compound & system & method & remark & result \\
\hline
the reaction CH3O* → CH3* + O* on Si-terminated tetragonal MoSi2(112) & - & r2SCAN+rVV10//rev-vdW-DF2 & not checked against measurements & reaction energy with each species adsorbed separately -1.01 eV \\
the reaction cyclo[C(C(CH2)2)CH(O)CHC(CH)CHCH]* → cyclo[C(C(CH2)2)CH(O)CHC(C)CHCH]* + H* on Ru(0001) & - & r2SCAN+rVV10//rev-vdW-DF2 & not checked against measurements & reaction energy with each species adsorbed separately -0.30 eV \\
α-cristobalite SiO$_{2}$(101) terminated by 4.9 non-geminal single silanol groups per nm² & reaction O-Sn(NMe2)3* + O3 → O-Sn(NMe2)2(NMeCH2-OOOH)* (oxidant's insertion; following O-H* + Sn(NMe2)4 → O-Sn(NMe2)3* + HNMe2; the grafted Sn is bonded to one O of the surface), surface cell area 1.63 nm² & RPBE//r2SCAN+rVV10 & not checked against measurements & reaction energy relative to the separated reactants -1.32 eV; reaction energy at the most stable site found, from separated reactants to product -1.59 eV \\
detachment of the N,N'-dimethylacetamidinate ligand from Al(Me-amd)Cl* to form AlCl* + Me-amd* on Al$_{3}$Sc(111) with a mixed Al–Sc top layer & Me-amd: N,N'-dimethylacetamidinate & r2SCAN+rVV10//rev-vdW-DF2 & this method puts whole depositions too far uphill & reaction energy with each species adsorbed separately 0.12 eV \\
amorphous MoO$_{3}$ with 4.1 OH/nm² (model of the native oxide on Mo) & reaction [C2H5O]* + Hf(NMe2)4 → NMe2* + [C2H5O]Hf(NMe2)3 (Hf(NMe2)4 = tetrakis(dimethylamido)hafnium) at a full inhibitor layer of ethanol (bound by EtOH + OH* → C2H5O* + H2O; 3.4 per nm²), less one molecule per cell,, 1.46 nm² surface unit cell & optB88-vdW//r2SCAN+rVV10 & not checked against measurements; one patch of a glass that a learned potential made & adsorbed-product state energy with respect to the isolated reactants -2.18 eV; reaction energy from the separated reactants to the separated products -0.78 eV \\
cyclo[CH$_{2}$CHCHCHCHCH]* → C$_{6}$H$_{6}$* + H* on Mo(111) & - & RPBE//rev-vdW-DF2 & not checked against measurements & reaction energy with each species adsorbed separately -0.50 eV \\
decomposition of chemisorbed or physisorbed HCO to surface-bound CH and O on Al/Co-terminated CoAl(110) & - & RPBE//rev-vdW-DF2 & not checked against measurements & reaction energy with each species adsorbed separately -0.67 eV \\
fluorinated α-Al2O3(0001), with 15.3 F per nm² & ligand transfer F* + AlCl(CH3)2 → Cl* + AlF(CH3)2, which hands Cl to a top Al atom (originally bonded to 3 O and 3 F; already with 2 Cl in place of as many F), 1.37 nm² cell & HSE06-D3(BJ)//r2SCAN+rVV10 & not checked against measurements; a surface atom is also pulled from its site; the product has a lower form & reaction energy from the separated reactants to the separated products 1.78 eV; desorption energy of the product molecule 1.64 eV \\
amorphous Si$_{3}$N$_{4}$ with 4.3×10¹⁴ cm⁻² NH$_{2}$ and 4.3×10¹⁴ cm⁻² NH & reaction N-[C3H7Cl2Si]* + MoO2Cl2 → N-MoOCl2(O[C3H7Cl2Si])* at a full inhibitor layer of trichloro(propyl)silane (bound by Si(nPr)Cl3 + H* → SiC3H7Cl2* + HCl; 2.6 per nm²), less one molecule per cell,, 1.16 nm² surface unit cell & optB88-vdW//r2SCAN+rVV10 & not checked against measurements; its edge-sharing tetrahedra may be unusually reactive; one patch of a glass that a learned potential made; the slab has a lower form & adsorbed-product state energy with respect to the isolated reactants -0.45 eV \\
decomposition of surface-bound CH$_{3}$CH$_{2}$I to surface-bound CH$_{3}$CHI and hydrogen adatom on Rh(111) & - & r2SCAN+rVV10//rev-vdW-DF2 & not checked against measurements; the slab's lower magnetic state isn't used & reaction energy with each species adsorbed separately 1.56 eV \\
elementary step Al(C$_{2}$H$_{5}$)$_{2}$* + IrF$_{6}$* → Al(C$_{2}$H$_{5}$)$_{2}$F* + IrF$_{5}$* on Al/Ir-terminated IrAl(110) & - & RPBE//rev-vdW-DF2 & this method puts whole depositions too far uphill; the surface itself rearranges & reaction energy with each species adsorbed separately -3.11 eV \\
reaction Al(CH3CH(CH2)CH3)(EtCp)* → Al(CH3CH(CH2)CH3)* + (EtCp)* on Al-terminated RuAl(100) & - & RPBE//rev-vdW-DF2 & this method puts whole depositions too far uphill & reaction energy with each species adsorbed separately 0.03 eV \\
(110) face of tungsten with a half monolayer of atomic oxygen adsorbed in threefold hollow positions (2×1 periodicity) & reaction HfCp(NMe2)3 → Hf(C5H5)(NMe2)2* + NMe2* (HfCp(NMe2)3 = (cyclopentadienyl)tris(dimethylamido)hafnium), 1.13 nm² surface unit cell & optB88-vdW//r2SCAN+rVV10 & not checked against measurements & adsorbed-product state energy with respect to the isolated reactants -2.19 eV \\
unpassivated clean Al$_{0.25}$Ga$_{0.75}$N(10$\bar{1}$0) surface & reaction NH3(g) → NH2* + H* (dissociative adsorption; NH2 goes to the Ga atom and H to the N atom) at two bonded surface atoms (bare Ga and bare N), surface cell area 1.29 nm² & HSE06-D3(BJ)//r2SCAN+rVV10 & not checked against measurements; one random arrangement of the alloy & reaction energy relative to the separated reactants -2.16 eV \\
clean Ge(001)-2x1 & reaction SiCl2(g) → SiCl2* (addition to dangling bonds; the Si atom bridges the two sites) at neighbouring atoms of two dimers in one row (bare Ge and bare Ge), surface cell area 2.56 nm² & rev-vdW-DF2//r2SCAN+rVV10 & not checked against measurements & reaction energy relative to the separated reactants -1.83 eV \\
reaction C6H6* → cyclo[CCHCHCHCHCH]* + H* on Si-terminated Mo3Si(110) & - & optB88-vdW//rev-vdW-DF2 & not checked against measurements & reaction energy with each species adsorbed separately 0.38 eV \\
TiN(111), with a full layer of O in the places of the next N, and H on one O in three & reaction Mo(CO)6 → Mo(CO)5* + CO, 0.93 nm² cell & r2SCAN+rVV10 & not checked against measurements & adsorbed-product state energy with respect to the isolated reactants -0.03 eV; reaction energy from the separated reactants to the separated products 0.31 eV; desorption energy E$_{des}$ of the gas-phase product 0.34 eV \\
Si$_{0.5}$Ge$_{0.5}$(100)(2×1) at 1 ML H coverage (one H on each dimer atom) & reaction Si-H* + PH3 → Si-PH2* + H2, 1.22 nm² surface unit cell & optB88-vdW//r2SCAN+rVV10 & not checked against measurements; one random arrangement of the alloy & adsorbed-product state energy with respect to the isolated reactants -0.39 eV; reaction energy from the separated reactants to the separated products -0.34 eV; desorption energy E$_{des}$ of the gas-phase product 0.05 eV \\
the reaction HI* + O* → OH* + I* on Si-terminated tetragonal WSi2(112) & - & rev-vdW-DF2 & not checked against measurements; the surface itself rearranges & reaction energy with each species adsorbed separately -1.73 eV \\
dehydrogenation of Hacac* to acac* and H* over Ir(211) & Hacac: acetylacetone (enol), acac: acetylacetonate & rev-vdW-DF2 & not checked against measurements & reaction energy with each species adsorbed separately -0.59 eV \\
dimerized Si(100)-(2×1) surface saturated with one H atom per dimer atom & reaction Si-H* + Mo(NMe2)4 → Si-NMe2* + MoH(NMe2)3 (Mo(NMe2)4 = tetrakis(dimethylamido)molybdenum), 1.18 nm² surface unit cell & HSE06-D3(BJ)//r2SCAN+rVV10 & not checked against measurements & reaction energy from the separated reactants to the separated products 0.32 eV \\
the reaction Ti(cyclo[CCHCHCHCH])* → Ti* + cyclo[CCHCHCHCH]* on Al-terminated γ-TiAl(110) & - & RPBE//rev-vdW-DF2 & this method puts whole depositions too far uphill & reaction energy with each species adsorbed separately 2.14 eV \\
Cu$_{2}$O(100) with 5.6×10¹⁴ cm⁻² bridging OH (copper native oxide model) & reaction MoO2Br2 → MoO2Br* + Br* (with one of the surface's OH pulled off it and onto the Mo), 1.43 nm² surface unit cell & r2SCAN+rVV10 & not checked against measurements & adsorbed-product state energy with respect to the isolated reactants -1.87 eV \\
Co(0001) (clean surface) & reaction MoF6 → MoF5* + F*, 0.84 nm² surface unit cell & rev-vdW-DF2//r2SCAN+rVV10 & not checked against measurements; other bonds change too & adsorbed-product state energy with respect to the isolated reactants (with annealing of the surface) -1.43 eV \\
splitting of CH$_{3}$NC(CH$_{3}$)NC* into CH$_{3}$CNCH$_{3}$* + CN* on the mixed aluminum/rhodium-terminated RhAl(110) surface & - & r2SCAN+rVV10//rev-vdW-DF2 & not checked against measurements & reaction energy with each species adsorbed separately -0.31 eV \\
Mo(HF)(NH)F* → Mo(NH)F* + HF* on the Mo/N-terminated β-Mo$_{2}$N(001) surface & - & r2SCAN+rVV10//rev-vdW-DF2 & this method puts whole depositions too far uphill & reaction energy with each species adsorbed separately -0.02 eV \\
dissociation of adsorbed H$_{2}$ into 2 adsorbed H atoms on Co/Si-terminated CoSi$_{2}$(110) & - & RPBE//rev-vdW-DF2 & not checked against measurements & reaction energy with each species adsorbed separately -0.07 eV \\
SiCl$_{3}$F* dissociation to SiCl$_{2}$F* + Cl* on Si-terminated PtSi(011) (cell axes ordered b < a < c) & - & RPBE//rev-vdW-DF2 & not checked against measurements & reaction energy with each species adsorbed separately -1.31 eV \\
Cu(111) (clean surface) & reaction Ru(EtCp)2 → C14H17Ru* + H* (by C-H scission; Ru(EtCp)2 = bis(ethylcyclopentadienyl)ruthenium) at a full inhibitor layer of HCOOH (bound by HCOOH → CHO2* + ½ H2; 6.7 per nm²), 1.48 nm² surface unit cell & rev-vdW-DF2//r2SCAN+rVV10 & not checked against measurements; the inhibitors move aside, over an unknown barrier & adsorbed-product state energy with respect to the isolated reactants 1.01 eV \\
OH-terminated amorphous Ta$_{2}$O$_{5}$ (4.7 OH nm⁻²) & reaction O-H* + HfCp2Cl2 → O-Hf(C5H5)Cl2* + CpH (HfCp2Cl2 = dichlorobis(cyclopentadienyl)hafnium), 1.27 nm² surface unit cell & rev-vdW-DF2//r2SCAN+rVV10 & not checked against measurements; one patch of a glass that a learned potential made; the slab has a lower form & adsorbed-product state energy with respect to the isolated reactants -1.25 eV; reaction energy from the separated reactants to the separated products -0.73 eV; desorption energy E$_{des}$ of the gas-phase product 0.52 eV \\
decomposition of chemisorbed or physisorbed SiFI to surface-bound SiI and F on Co/Si-terminated CoSi(100) & - & RPBE//rev-vdW-DF2 & not checked against measurements & reaction energy with each species adsorbed separately 0.17 eV \\
amorphous SiO$_{2}$ with one OH group per six Si atoms (Si$_{36}$O$_{75}$H$_{6}$ model) & reaction Si-O + H2O → Si-OH + H-O of one molecule with one Si-O bond, one site chosen for a low-lying TS, d(Si–O) = 1.64 Å, ∠Si–O–Si = 120°, 4 O on the attacked Si, 2 Si on the leaving O & PBE0-D3(BJ) on r2SCAN+rVV10 geometries & the same calculation in r2SCAN+rVV10 missed its lab check on reaction energies; the glass is a bond-switching model & overall reaction energy from the free gas molecule and guest-free glass to the product (negative if downhill) -0.44 eV \\